gas-phase dissociative electron attachment e⁻ + Sc(NH2)(NEtMe)2 → Sc(NH2)(NEtMe) + NEtMe⁻ | PBE0-D3(BJ)//ωB97X-D3(BJ) (remark: not checked against measurements) | 0 K thermochemical threshold energy 3.07 eV